Simulation summary

amorphous In-Ga-Zn-O (In:Ga:Zn = 2:3:1), O atom (bonded to 2 In and 1 Ga; 3.26 Å from the defect) at an O vacancy (charge 0; the missing O was bonded to 3 In and 1 Ga; nearest metals In at 1.7 Å, In at 2.3 Å, Ga at 2.5 Å, Ga at 2.8 Å and In at 2.8 Å) by HSE06 on r2SCAN geometries (remark: such values missed their lab check; a learned potential made the glass) → ¹⁷O NMR quadrupolar coupling parameter C_Q 5.32 MHz
amorphous In-Ga-Zn oxide (In:Ga:Zn = 3:1:2), O atom (neighbours Zn at 1.87 Å (which has 4 O), Zn at 1.93 Å (4 O), Zn at 1.93 Å (4 O), In at 2.29 Å (4 O); 2.53 Å from the defect) at an O vacancy with one H 2.8 Å away (charge -1; as H on metal; the missing O was bonded to 1 In, 1 Ga and 2 Zn; the metals nearest to the vacant site are Ga at 1.5 Å, In at 1.8 Å, Zn at 2.7 Å, Zn at 2.9 Å and Zn at 3.0 Å) by r²SCAN (remark: such values missed their lab check; a learned potential made the glass; it may ionize in a larger cell; metals trap two of the electrons, and in HSE06 such forms are almost never as stable as charge +1) → ¹⁷O NMR quadrupolar coupling parameter C_Q 1.73 MHz, EFG asymmetry parameter η 0.50
amorphous In-Ga-Zn-O (In:Ga:Zn = 4:1:1), O atom (bonded to 3 In at 2.08 Å), defect-free, quenched sample 7 by HSE06 on r2SCAN geometries (remark: such values missed their lab check; a learned potential made the glass) → ¹⁷O NMR quadrupolar coupling parameter C_Q 5.94 MHz
non-crystalline Ga-Zn oxide of metal composition Ga:Zn = 2:1, O atom (bonded to 2 Ga and 1 Zn; 2.74 Å from the defect) at an O vacancy with one H 3.5 Å away (charge -1; as H on metal; the missing O was bonded to 2 Ga and 1 Zn; the metals nearest to the vacant site are Ga at 1.3 Å, Ga at 1.8 Å, Zn at 2.1 Å, Ga at 3.2 Å and Ga at 3.5 Å) by LAK on r2SCAN geometries (remark: such values missed their lab check; a learned potential made the glass; metals trap two of the electrons) → ¹⁷O NMR quadrupolar coupling parameter C_Q -3.02 MHz